Computed values

Task: estimate the HSE result for Cu2HgPbSSe3 (Cm, No. 8).
Answer: formation energy -0.29 eV per atom

Task: estimate the SCAN result for Sn4TiS4Se6 (P3m1, No. 156) (remark: doubtful: it includes the strain energy of another functional's geometry).
Answer: formation energy -0.57 eV per atom

Task: estimate the MACE-MPA-0 (machine-learned potential) result for Rh3CuTi4 (P4/mmm, No. 123).
Answer: formation energy -0.58 eV per atom

Q: What does DFT-LDA give for Ni2AuAl (P4/mmm, No. 123)?
A: The formation energy is -0.44 eV per atom.

Task: estimate the TM result for In3GaAlSb5 (Cm) (remark: doubtful: the cell isn't fully relaxed).
Answer: formation energy -0.03 eV per atom

Task: estimate the TM result for WC-type zirconium monotelluride.
Answer: formation energy -1.05 eV per atom

Q: What does PET-OMAD-S (machine-learned potential) give for CsLuRuH6 (F-43m, No. 216)?
A: The formation energy is -0.10 eV per atom.

Q: What does r2SCAN+rVV10 give for Sc2YAlO6 (R-3, No. 148) (remark: doubtful: it includes the strain energy of another functional's geometry)?
A: The formation energy is -3.67 eV per atom.

Task: estimate the GGA-PBEsol result for La2Pd2PBiO2 (P4mm, No. 99).
Answer: formation energy -1.87 eV per atom

Q: What does PET-OMAD-S (machine-learned potential) give for Cd2HgSeTe2 (P3m1, No. 156)?
A: The formation energy is -0.33 eV per atom.

Q: What does GGA-PBEsol give for NbFeAs (F-43m, No. 216)?
A: The formation energy is -0.60 eV per atom.

Task: estimate the r2SCAN+SOC result for Mo3Sb (Pm-3n, No. 223).
Answer: formation energy 0.11 eV per atom